Crystal	Symmetry	System	Theory	Remark	Result
SiH3 adsorbed on Ru(0001) precovered with 1.3 hfac per nm²	-	1.59 nm² cell, hfac: hexafluoroacetylacetonate	rev-vdW-DF2	-	d(Si_ads–Ru_surf), shortest 2.35 Å; d(H_ads–Ru_surf), shortest 1.69 Å; maximum Si-H bond length within the adsorbate 1.88 Å
a 6-atom Zn cluster on bare ZrN(100)	-	lowest form found, unreacted with the surface	RPBE	the same calculation in r2SCAN+rVV10 missed its lab check; a larger cell may hold a lower, longer shape; the flat form isn't level	E_b = [n E_adatom/slab − E_cluster/slab − (n − 1) E_slab]/n 0.28 eV; energy per atom relative to the bulk metal 0.33 eV; per-atom atomisation energy of the adsorbed cluster into gas-phase atoms, leaving the clean slab 0.41 eV; fragmentation energy, N → 4 + 2 atoms, both fragments adsorbed 0.66 eV; fragmentation energy, N → 3 + 3 atoms, both fragments adsorbed 0.68 eV
cubic AlSb	-	I(Sb)	HSE	a charge may not be stable; a further charge may be stable	lower end of the stable charge-state range -2 e
PH3 adsorbed on hydroxylated monoclinic ZrO2(001), with 7.5 bridging OH per nm²	-	coverage 0.93 per nm², intact	r²SCAN+rVV10	-	length of the shortest adsorbate-to-surface P-Zr bond 2.97 Å; largest-magnitude change in P-H bond length on adsorption (signed) -0.007 Å
aqueous oxidation of the Si-Sb bond of SiH2(OH)-SbH2 (a cluster model of antimony-doped silicon) by H2O2 with NH3	-	3 additional explicit water molecules, 1 M preassociated etchant, stepwise oxidation	ωB97M-V/SMD//B3LYP-D4	this method missed its lab check; the change with temperature is unreliable	activation free energy at 80 °C (largest rise from the reactants or any earlier minimum) 58.2 kJ/mol; base-10 logarithm of the per-bond Eyring rate in s⁻¹ at 80 °C and a pre-associated etchant concentration of 1 mol L⁻¹ 4.3
beta-Ga2O3	-	Zr(Ga)–V(O) center, Ga site with 6 O at avg. 2.00 Å and O site with 4 Ga at avg. 2.01 Å, spin moment 1 μB for charge +2 and 0 μB for charge +1, metastable state at charges +2 and +1	HSE	one charge is never the lowest (negative U); the pair isn't bound at some charges; the host also self-traps holes; such barriers missed their lab check, and real ones can be far lower	classical hole trapping barrier from configuration-coordinate potential energy curves, defect charge +1 before capture 0.30 eV; hole capture barrier from Marcus theory (initial charge state +1) 0.25 eV
Ti→Ru substitution at the coincident-site-lattice interface of C54 TiSi2(001) and body-centered cubic Ta(110)	-	most stable site, one solute atom per 1.18 nm², matched at 6:15 surface cells, rotated by 10.7°, Ta strained by 1.6% and 0.2%, with a the shortest axis and c the longest	r²SCAN	an idealized interface, with no sites tried inside the Ta	distance from the Ru solute to the nearest Si atom 2.38 Å; distance from the Ru solute to the nearest Ta atom 2.88 Å; distance from the Ru solute to the nearest Ti atom 3.04 Å; net Bader charge of the Ru solute -1.09 e; Voronoi atomic volume of segregated Ru 13.7 Å^3
HF-induced splitting of Ge(OH)F2-SiH3 (SiGe model cluster) at its Ge–Si bond under aqueous conditions	-	3 additional explicit H₂O, etchant at 1 mol L⁻¹, associative reaction path	ωB97M-V/SMD//B3LYP-D4	this method missed its lab check	electronic energy change on forming the reactant complex from the isolated reactants -29.2 kJ/mol; electronic energy change from the isolated reactants to the first TS (germanium–fluorine bond formation and hydrogen transfer) -31.1 kJ/mol; electronic energy of the intermediate adduct with respect to the isolated reactants -49.8 kJ/mol; ΔE(TS2, Ge–Si cleavage + H transfer) vs. separated reactants 142.8 kJ/mol; electronic energy ΔE of the product complex referenced to the free reactants -54.2 kJ/mol
Ge/Ti co-substituted ZrO2 (monoclinic, P21/c) with cation fractions of 6.25% and 6.25%, respectively	-	zero external stress, random alloy modelled by one Zr28Ge2Ti2O64 SQS	HSE	not checked against measurements	computed energy gap (counting any defect levels) 4.7 eV
a-In–Ga–Zn–O with cation ratio In:Ga:Zn = 3:1:1	-	Ga atom (bonded to 4 O; to 5 O without the defect; 3.26 Å from the defect) at interstitial H (charge +1; as a hydroxyl; nearest metals Zn at 2.3 Å, Zn at 2.5 Å, In at 2.6 Å, In at 2.8 Å and In at 2.8 Å)	r²SCAN	such values missed their lab check; a learned potential made the glass; includes a lasting rearrangement of the glass	⁷¹Ga NMR quadrupolar coupling parameter C_Q -13.3 MHz; EFG asymmetry parameter η 0.41
hydroxylated Al2O3(0001) of the α phase, with 15.3 bridging OH groups per nm²	-	reaction OH* + H2O2 → OOH* + H2O (surface group's replacement), simulation box cross-sectional area: 1.37 nm2	r²SCAN+rVV10	the product isn't quite the equation's	length of the newly formed Al–O bond in the product 1.75 Å
the gas-phase reaction Al(Me-amd)3 → Al(Me-amd)2 + Me-amd	-	Me-amd: N,N'-dimethylacetamidinato	a collision-limit estimate on ωB97M-V//PBE0-D3(BJ)	not checked against measurements	log10 of an upper bound on the high-pressure rate constant in s⁻¹ at 200 °C -31.3; log10 of an upper bound on the high-pressure rate constant in s⁻¹ at 300 °C -22.1; log10 of an upper bound on the high-pressure rate constant in s⁻¹ at 400 °C -15.6
V_O–2H complex near the interface of m-HfO2(001) on a-SiO2	-	within monoclinic HfO2, 2.5 Å away from interface no. 1	HSE	one site in one model; not checked against measurements	binding energy (positive if bound) relative to 2 separate atoms of interstitial H 4.7 Å into the monoclinic HfO2 (Fermi level at mid-gap of monoclinic HfO2) 1.58 eV; binding energy (positive if bound) relative to 2 separate atoms of interstitial H 4.7 Å into the monoclinic HfO2 (Fermi level at the CBM of monoclinic HfO2) 0.63 eV
zinc-blende GaAs	-	Fe(i), minimum-energy configuration at every charge state	HSE	-	lowest principal value of the elastic dipole tensor for q = +2, E_F = E_VBM (positive = expansive) 7.5 eV; elastic dipole P_mid (intermediate eigenvalue, positive for outward expansion of the crystal), charge +2, E_F = VBM 7.5 eV; largest principal value of the elastic dipole tensor in charge state +2 with the Fermi level at the VBM (positive for lattice expansion) 8.1 eV
pristine Si(100) in the p(2×2) asymmetric-dimer structure	-	band of the Si-N stretch of N bonded to two C, Hf and Si (one mode per cell) at the reacting site after the step HfCp(NMe2)3 → Hf(C5H5)(NMe2)2* + NMe2*, computational cell 1.2 nm² in area	GGA-PBEsol	not checked against measurements; the product may have lower forms	infrared intensity I_⊥ (per cell, field perpendicular to the surface plane) 2.8 km/mol
F-doped amorphous In-Ga-O (one F_O, In:Ga = 2:1)	-	charge state +1, fluoride ion, F–In bond lengths 2.14 and 2.19 Å	r²SCAN	a learned potential made the glass; it settled at another place or with other bonds	highest local vibrational mode frequency of the defect (harmonic, frozen host) 354 cm^-1; Bader charge q_Bader of that F -0.78 e
3C-SiC	-	Cl(C), +2 charge state with 1 unpaired e⁻	PBEsol (partly with r²SCAN force constants) + T-matrix	not checked against measurements; the defect's scattering is probably a little low; a charged defect's resonance can depend on the cell's size; leaves out scattering by the defect's spin or reorientation; from a small supercell, whose images affect the defect strongly	lowest frequency of resonant phonon scattering, identified from phase shifts, sharp or broad 6.1 THz
an antiparallel bilayer of CdI2-type ZnBr2 on ZrSe2 with its upper layer shifted 5/6 of the cell's long diagonal from AbC CbA stacking	-	sites lettered from the bottom, anions in capitals, strained to a common lattice, AbC AcB is at 1/3	r²SCAN+rVV10	not checked against measurements	energy referenced to the AbC AcB stacking order 42.70 meV per unit cell; d_int (distance between the layers' facing atomic planes) 3.556 Å; electrostatic potential jump from the vacuum below to the vacuum above 96.6 mV
the gas-phase ligand exchange Nb(CH3)3Cl2 + Zn(C2H5)2 → Nb(C2H5)(CH3)2Cl2 + Zn(C2H5)(CH3)	-	-	transition-state theory with Eckart tunneling on ωB97M-V//ωB97X-D3(BJ)	not checked against measurements; a lower saddle may exist	log10 rate constant (cm3 molecule-1 s-1, 100 °C, high-P limit) -19.9; log10 rate constant (cm3 molecule-1 s-1, 200 °C, high-P limit) -19.2; log10 rate constant (cm3 molecule-1 s-1, 300 °C, high-P limit) -18.6; log10 rate constant (cm3 molecule-1 s-1, 400 °C, high-P limit) -18.2
an SnS-type monolayer of Si2SeTe (Si and Se above, Si and Te below)	-	in a form with no polar shift, on the polar form's lattice	DFT-LDA	not checked against measurements; rough, as the gap is nearly or fully closed; the gap closes away from the polar form, so it's sensitive to the k-mesh; the gap closes, so it's sensitive to the k-mesh	relative energy (polar phase set to zero) 69.35 meV per 4-atom cell
non-crystalline In2O3	-	O atom (bonded to 4 In; 3.28 Å from the defect) at an O vacancy holding one H (charge +1; as H on metal; the missing O was bonded to 3 In; nearest metals In at 2.1 Å, In at 2.2 Å, In at 2.3 Å, In at 3.1 Å and In at 3.2 Å)	LAK on r²SCAN geometries	such values missed their lab check; a learned potential made the glass	¹⁷O C_Q -2.51 MHz
bare NiSi(010), in the setting Pnma, whose b is the shortest axis	-	recoil ejection of Si from the surface, kick 25° from the outward normal at a random open azimuth to the Si atom, which has 4 Si-Ni and 1 Si-Si bonds to the surface and lies 0.01 Å below the highest atom, 1.13 nm² cell at 0 K	r²SCAN+rVV10 on r²SCAN geometries	not checked against measurements	ΔE for removal of neutral Si to infinity (all atoms frozen) 6.41 eV
CuAu-ordered GaAlAs2	P-4m2	Br on As's site, an ordered alloy	HSE	-	(2+/0) transition level above the valence band 1.46 eV; (2+/0) transition level below the conduction band 0.39 eV
zinc-blende GaSb	F-43m	Zn on Ga's site next to interstitial H, in its lowest form at each charge	HSE	not checked against measurements	V_rel (q = 0) 11.8 Å^3; rate of change of formation energy with (001) in-plane biaxial tensile strain at charge 0 -46 meV/%; dE_f/dε for uniaxial stress ∥ [110] (ε > 0 in tension, q = 0, min. over orientations) -27 meV/%; dE_f/dε for uniaxial stress ∥ [110] (ε > 0 in tension, q = 0, max. over orientations) -18 meV/%